Calculated properties

Crystal & Symmetry & System & Theory & Remark & ΔE$_{sub}$ [eV] \\
\hline
ordered Hf$_{0.5}$Zr$_{0.5}$H$_2$ & Imma, orthorhombic & Ta$_{\mathrm{Zr}}$ defect (site 2 of 2), site fraction 1/4 & r²SCAN & - & 1.8 \\
CaCoAuAl9 & P-6m2 & Ga substituting for Al (10-fold site), 1 in 18 & PBEsol & - & 0.1 \\
MgZnO2 & C2 & Al substituting for Zn (site 3 of 3), 1 in 9 & LDA & doubtful: it includes the strain energy of another functional's geometry & -2.3 \\
ordered Sc$_{0.5}$Al$_{0.5}$N & C2/m, monoclinic & C$_{\mathrm{N}}$ defect (next to 3 Al and 3 Sc), site fraction 1/24 & PBE & doubtful: it includes the strain energy of another functional's geometry & 4.1 \\
ilmenite-type lithium metaarsenate & - & Ge$_{\mathrm{As}}$ defect, site fraction 1/8 & LDA & - & 0.9 \\
ordered Mg$_{0.2}$Cd$_{0.4}$Zn$_{0.4}$S & R3m, rhombohedral & Se$_{\mathrm{S}}$ defect (site 2 of 5), site fraction 1/20 & PBE & - & 0.4 \\
ordered Sn$_{0.25}$Ge$_{0.5}$Si$_{0.25}$O$_2$ & C2/m, monoclinic & Ga$_{\mathrm{Sn}}$ defect, site fraction 1/4 & PET-MAD-S 1.6 (machine-learned potential) & - & 0.4 \\
Ge$_4$SiSn & P3m1, trigonal & In$_{\mathrm{Sn}}$ defect, site fraction 1/4 & PBE & doubtful: it includes the strain energy of another functional's geometry & 0.2 \\
ordered In$_{0.75}$Al$_{0.25}$P & P$\bar{4}$2m, tetragonal & Zn$_{\mathrm{Al}}$ defect, -2.4% biaxial strain in the (001) plane, 1/4 doping & MACE-MPA-0 (machine-learned potential) & - & 0.7 \\
zinc chromite & I4$_1$/amd, tetragonal & H$_{\mathrm{O}}$ defect, site fraction 1/16 & PBE & - & 4.6 \\
Ge3Si2C & Cm & Bi substituting for Ge (next to 1 C), 1 in 18 & PBEsol & - & 1.7 \\
orthorhombic MgSiN2 & Pna21 & Zn substituting for Mg, 1 in 8 & MACE-MPA-0+D3(BJ) (machine-learned potential) & - & 1.6 \\
zinc-blende gallium bismuthide & F$\bar{4}$3m, cubic & Sn$_{\mathrm{Bi}}$ defect, site fraction 1/16 & r²SCAN & - & 0.1 \\
AlFe$_2$Mn & Immm, orthorhombic & Pb$_{\mathrm{Al}}$ defect, +0.75% equibiaxial strain in (100) ∥ cubic {110}, replacing 1 in every 8 & PBEsol & - & 3.2 \\
ordered In$_{0.25}$Ga$_{0.75}$Se$_{0.75}$S$_{0.25}$ & P3m1, trigonal & I$_{\mathrm{Se}}$ defect (site 1 of 3), site fraction 1/12 & LDA & doubtful: it includes the strain energy of another functional's geometry & 1.0 \\
magnesium oxide & - & Sb$_{\mathrm{Mg}}$ defect, site fraction 1/16 & PBEsol & - & 8.5 \\